Computed values

CsNaThO3 (space group P21/m); r²SCAN with spin–orbit coupling; energy separation of the spin-split valence bands 0.00 meV; valence-band linear Rashba/Dresselhaus spin-splitting coefficient 0.00 eV Å; conduction-band spin splitting 0.00 meV; linear spin-splitting coefficient of the conduction band 0.00 eV Å
Cs4HfTe4 (space group I-42m); r²SCAN with spin–orbit coupling; energy separation of the spin-split valence bands 10 meV; conduction-band spin splitting 12 meV; linear spin-splitting coefficient of the conduction band 0.25 eV Å
Cs$_2$KO$_7$RbV$_2$ (space group C2/m); r²SCAN with spin–orbit coupling; energy separation of the spin-split valence bands 0.00 meV; valence-band linear Rashba/Dresselhaus spin-splitting coefficient 0.00 eV Å; conduction-band spin splitting 0.00 meV; linear spin-splitting coefficient of the conduction band 0.00 eV Å
K$_4$O$_5$Rb$_2$Zn$_2$ (space group C2/m); r²SCAN with spin–orbit coupling; energy separation of the spin-split valence bands 0.00 meV; valence-band linear Rashba/Dresselhaus spin-splitting coefficient 0.00 eV Å; conduction-band spin splitting 0.00 meV; linear spin-splitting coefficient of the conduction band 0.00 eV Å
O$_4$SnTe (space group Pnc2); r²SCAN with spin–orbit coupling; energy separation of the spin-split valence bands 6 meV; valence-band linear Rashba/Dresselhaus spin-splitting coefficient 0.18 eV Å; conduction-band spin splitting 15 meV; linear spin-splitting coefficient of the conduction band 0.31 eV Å
Bi$_2$Cl$_7$Fr (space group Cmmm); r²SCAN with spin–orbit coupling; energy separation of the spin-split valence bands 0.00 meV; valence-band linear Rashba/Dresselhaus spin-splitting coefficient 0.00 eV Å; conduction-band spin splitting 0.00 meV; linear spin-splitting coefficient of the conduction band 0.00 eV Å
CsSc2F7 (space group Cmmm); r²SCAN with spin–orbit coupling; energy separation of the spin-split valence bands 0.00 meV; valence-band linear Rashba/Dresselhaus spin-splitting coefficient 0.00 eV Å; conduction-band spin splitting 0.00 meV; linear spin-splitting coefficient of the conduction band 0.00 eV Å
Cl$_8$CsIn$_3$ (space group P-3m1); r²SCAN with spin–orbit coupling; energy separation of the spin-split valence bands 0.00 meV; valence-band linear Rashba/Dresselhaus spin-splitting coefficient 0.00 eV Å; conduction-band spin splitting 0.00 meV; linear spin-splitting coefficient of the conduction band 0.00 eV Å